DFT results

[transition-state theory on HSE06-D3(BJ)//r2SCAN+rVV10 (no better than guessing on published processes)] (2×1)-reconstructed Si(100) with each dimer atom capped by a single H compared with amorphous SiO2 bearing 4.1 OH/nm², initial uptake of Si3H8 with no inhibitor, precursor partial pressure 10 Pa (remark: r2SCAN+rVV10 missed its lab check on sticking probabilities; first steps on ideal surfaces, not a film's selectivity; one patch of a glass that a learned potential made; the slab has a lower form; this approach missed its lab check on selectivity): log10 relative uptake rate (H-terminated Si vs. SiO2, 400 °C) = -4.7, log10 relative uptake rate (H-terminated Si vs. SiO2, 500 °C) = -3.9, log10 relative uptake rate (H-terminated Si vs. SiO2, 600 °C) = -3.3